Simulation summary

GFN1-xTB (tight binding) run on ordered Ge0.25Si0.75 (space group Pmn21), -0.75% equibiaxial strain in (001) finished: electron band mass = 0.32 m_e
rev-vdW-DF2 run on ordered SrHf0.5Ti0.5O3 (space group Pmm2) finished: electron band mass = 1.95 m_e